Computed values

At the PET-OMat-S (machine-learned potential) level, PtNiSi in P4/nmm shows a mean atomic volume of 12.9 A^3/atom.